First-principles data

Calculations on Pd replacing Al (PdAl) in wurtzite AlN (P6_3mc) (charge -2, spin 1/2, about Cs symmetry, nucleus: Al with 4 N at 1.82 to 1.91 Å, 3.11 Å from the atom with the most spin, mean of 2 alike) with DD-PBE0 on HSE06 geometries (remark: the isotropic part lacks core polarization) yield an isotropic ²⁷Al hyperfine coupling a of 2.24 MHz and an axial ²⁷Al hyperfine coupling b (A∥ = a + 2b) of -0.59 MHz.